Formula & Symmetry & Method & Result \\
\hline
Y3Sc3C2 & C2 & DFT-r2SCAN & density ρ 3.916 g/cc; ⟨d_NN⟩ 2.354 Å; lattice constant a 6.060 Å; length of lattice vector b 10.57 Å; lattice parameter c 6.058 Å; conventional unit-cell parameter β 111.5 deg \\
Sn2GeTeSe3 & Cm & DFT-PBEsol & density ρ 6.104 g/cc; ⟨d_NN⟩ 2.787 Å; lattice constant a 14.71 Å; length of lattice vector b 3.961 Å; lattice parameter c 6.956 Å; conventional unit-cell parameter β 115.0 deg \\
Ag₂Ni₃CoSb₈ & #8 & DFT-PBEsol & density ρ 8.187 g/cc; ⟨d_NN⟩ 2.603 Å; lattice constant a 20.25 Å; length of lattice vector b 4.073 Å; lattice parameter c 7.060 Å; conventional unit-cell parameter β 96.83 deg \\
Ga₃AlMg₂Ge₂N₈ & #8 & DFT-r2SCAN & density ρ 4.877 g/cc; ⟨d_NN⟩ 1.879 Å; lattice constant a 11.07 Å; length of lattice vector b 6.359 Å; lattice parameter c 6.428 Å; conventional unit-cell parameter β 125.4 deg \\
SnAl₂Sr₂BaO₉ & #164 & DFT-r2SCAN & density ρ 5.760 g/cc; ⟨d_NN⟩ 2.093 Å; lattice constant a 5.547 Å; lattice parameter c 6.807 Å; average bond length from Sr to its 12 closest atoms 2.771 Å; average bond length from Ba to its 12 closest atoms 2.786 Å \\
Ta₂Nb₃N₅ & #8 & DFT-r2SCAN & density ρ 10.88 g/cc; ⟨d_NN⟩ 2.224 Å; lattice constant a 7.700 Å; length of lattice vector b 2.947 Å; lattice parameter c 10.04 Å; conventional unit-cell parameter β 107.9 deg \\
Fe₂CrMn₅Mo₄ & #12 & DFT-r2SCAN & density ρ 9.389 g/cc; ⟨d_NN⟩ 2.454 Å; lattice constant a 8.017 Å; length of lattice vector b 4.651 Å; lattice parameter c 8.264 Å; conventional unit-cell parameter β 109.3 deg \\
TaAg₂PO₆ & #12 & DFT-PBEsol & density ρ 6.502 g/cc; ⟨d_NN⟩ 1.772 Å; lattice constant a 13.03 Å; length of lattice vector b 6.493 Å; lattice parameter c 6.337 Å; conventional unit-cell parameter β 94.07 deg \\
Sc12Ir2Te3Se & P-6 & DFT-r2SCAN & density ρ 5.883 g/cc; ⟨d_NN⟩ 2.848 Å; lattice constant a 7.693 Å; lattice parameter c 7.631 Å; average bond length from Te to its 9 closest atoms 3.038 Å; average bond length from Se to its 9 closest atoms 2.978 Å \\
Np₄O₄I₃Br & #107 & rev-vdW-DF2 & density ρ 8.762 g/cc; ⟨d_NN⟩ 2.636 Å; lattice constant a 5.597 Å; lattice parameter c 17.82 Å; average bond length from I to its 17 closest atoms 3.774 Å; average bond length from Br to its 17 closest atoms 3.708 Å \\
Zn₆CuRuCa₂ & #12 & DFT-r2SCAN & density ρ 5.388 g/cc; ⟨d_NN⟩ 2.509 Å; lattice constant a 10.79 Å; length of lattice vector b 6.253 Å; lattice parameter c 6.835 Å; conventional unit-cell parameter β 121.6 deg \\
Al₄Ag₃CuO₈ & #166 & DFT-HSE06 & density ρ 6.009 g/cc; ⟨d_NN⟩ 1.938 Å; lattice constant a 5.758 Å; lattice parameter c 17.99 Å; average bond length from Cu to its 2 closest atoms 1.938 Å; average bond length from Ag to its 2 closest atoms 2.076 Å \\
As₃SbSe₂Te₄ & #8 & HSE06+D3 & density ρ 6.253 g/cc; ⟨d_NN⟩ 2.655 Å \\
Au₄Cd₄Ti₃Zr₅ & #6 & DFT-r2SCAN & density ρ 9.653 g/cc; ⟨d_NN⟩ 2.860 Å; lattice constant a 6.430 Å; length of lattice vector b 3.392 Å; lattice parameter c 14.49 Å; conventional unit-cell parameter β 90.12 deg \\
Cd₂Ge₂PBi₂As & #5 & DFT-PBEsol & density ρ 6.560 g/cc; ⟨d_NN⟩ 2.526 Å; lattice constant a 13.41 Å; length of lattice vector b 6.301 Å; lattice parameter c 5.934 Å; conventional unit-cell parameter β 115.5 deg \\
Cu₃Ag₅ & #166 & DFT-r2SCAN & density ρ 9.907 g/cc; ⟨d_NN⟩ 2.774 Å; lattice constant a 5.597 Å; lattice parameter c 13.53 Å; average bond length from Ag to its 12 closest atoms 2.786 Å \\
Ni₂Co₅Ru₃ & #8 & DFT-PBEsol & density ρ 10.50 g/cc; ⟨d_NN⟩ 2.453 Å; lattice constant a 15.43 Å; length of lattice vector b 2.561 Å; lattice parameter c 5.961 Å; conventional unit-cell parameter β 106.2 deg \\
Al₂GaInScN₅ & #20 & DFT-HSE06 & density ρ 4.785 g/cc; ⟨d_NN⟩ 1.972 Å; lattice constant a 4.585 Å; length of lattice vector b 23.36 Å; lattice parameter c 4.582 Å; average bond length from In to its 4 closest atoms 2.136 Å \\
TiZr₂N₃ & #190 & DFT-r2SCAN & density ρ 6.160 g/cc; ⟨d_NN⟩ 2.190 Å; lattice constant a 5.350 Å; lattice parameter c 5.922 Å; average bond length from Ti to its 3 closest atoms 2.194 Å; average bond length from Zr to its 3 closest atoms 2.191 Å \\
Ru₃Ca₂O₁₀ & #12 & DFT-r2SCAN & density ρ 4.844 g/cc; ⟨d_NN⟩ 1.954 Å; lattice constant a 10.80 Å; length of lattice vector b 5.543 Å; lattice parameter c 6.548 Å; conventional unit-cell parameter β 108.1 deg \\
Au₈AgCuBa₄Sb₆ & #121 & DFT-r2SCAN & density ρ 9.819 g/cc; ⟨d_NN⟩ 2.916 Å; lattice constant a 6.803 Å; lattice parameter c 22.12 Å; average bond length from Ag to its 4 closest atoms 2.837 Å; average bond length from Cu to its 4 closest atoms 2.648 Å \\
Ga₉Al₃Mn₄ & #10 & DFT-PBEsol & density ρ 6.074 g/cc; ⟨d_NN⟩ 2.398 Å; lattice constant a 6.163 Å; length of lattice vector b 6.638 Å; lattice parameter c 6.202 Å; conventional unit-cell parameter β 90.04 deg \\
Au₃Te₆BrCl₂ & #1 & rVV10 & density ρ 6.941 g/cc; ⟨d_NN⟩ 2.781 Å; lattice constant a 6.342 Å; length of lattice vector b 7.049 Å; lattice parameter c 8.833 Å; mean shortest distance from Cl to any other atom 2.862 Å \\
Hf8AlGa3N4 & R-3m & DFT-r2SCAN & density ρ 11.62 g/cc; ⟨d_NN⟩ 2.395 Å; lattice constant a 6.370 Å; lattice parameter c 20.99 Å; average bond length from Ga to its 12 closest atoms 3.038 Å; average bond length from Al to its 12 closest atoms 3.041 Å \\